iron(III) phosphate-II, no spin by rSCAN (remark: doubtful: it includes the strain energy of another functional's geometry) => energy relative to the ferromagnetically initialized state 1656 meV per Fe atom
B35 iron germanide, no spin by PBEsol (remark: doubtful: it includes the strain energy of another functional's geometry) => energy relative to the ferromagnetically initialized state 183.4 meV per Fe atom
beta-FeB in Pnma, spins alternating (010) planes by r²SCAN (remark: doubtful: it includes the strain energy of another functional's geometry) => energy relative to the ferromagnetically initialized state 78.03 meV per Fe atom
FeO$_{3}$Sb in #161, spins alternating (0001) planes by LDA (remark: doubtful) => energy relative to the ferromagnetically initialized state -114.5 meV per Fe atom
Fe$_{2}$PdPt in #123, no spin by PBEsol (remark: doubtful: it includes the strain energy of another functional's geometry) => energy relative to the ferromagnetically initialized state 624.8 meV per Fe atom
Fe$_{6}$Ta$_{7}$ in #166, no spin by TPSS (remark: doubtful: it includes the strain energy of another functional's geometry) => energy relative to the ferromagnetically initialized state 93.83 meV per Fe atom
BiFeO3 in R3c, no spin by AM05 (remark: doubtful: it includes the strain energy of another functional's geometry) => energy relative to the ferromagnetically initialized state 341.7 meV per Fe atom
ferrous selenide in #194, no spin by LDA (remark: doubtful: it includes the strain energy of another functional's geometry) => energy relative to the ferromagnetically initialized state -70.20 meV per Fe atom
Fe$_{6}$Ge$_{3}$LuSi$_{3}$ in #187, no spin by r²SCAN (remark: doubtful: it includes the strain energy of another functional's geometry) => energy relative to the ferromagnetically initialized state 461.7 meV per Fe atom
L10 iron palladium, spins alternating (001) planes by r2SCAN+rVV10 (remark: doubtful: it includes the strain energy of another functional's geometry) => energy relative to the ferromagnetically initialized state 93.33 meV per Fe atom